DFT results

harmonic phonons in HSE06 (as a correction to r2SCAN's) gives MgPa2O6 (space group C2/c, #15) (element: Mg) a lowest HSE06 optical phonon frequency at Γ (negative if imaginary) of -97 cm⁻¹, a HSE06 highest zone-center phonon frequency without the non-analytical correction of 700 cm⁻¹, a HSE06-calculated lowest vibrational frequency among modes that double the unit cell (negative for an unstable mode) of -120 cm⁻¹, a frequency of the most unstable phonon mode in HSE06 (negative, or 0 if all modes are stable) of -120 cm⁻¹ and a phonon ω_max (HSE06) of 710 cm⁻¹.
HSE06, harmonic predicts that Sr2Cu7O9 (space group P42/mmc) (element: Sr) has a lowest HSE06 optical phonon frequency at Γ (negative if imaginary) of 75 cm⁻¹, a HSE06 highest zone-center phonon frequency without the non-analytical correction of 615 cm⁻¹, a HSE06-calculated lowest vibrational frequency among modes that double the unit cell (negative for an unstable mode) of 32 cm⁻¹, a frequency of the most unstable phonon mode in HSE06 (negative, or 0 if all modes are stable) of 0 cm⁻¹, a phonon ω_max (HSE06) of 626 cm⁻¹ and an average phonon frequency (HSE06) of 313 cm⁻¹.